DFT results

YRh3P in I4mm
functional: r²SCAN
bulk modulus: 181 GPa

tetragonal Zr-In-Al compound Zr$_2$InAl$_2$ in P4/mbm, No. 127
functional: r²SCAN
bulk modulus: 106 GPa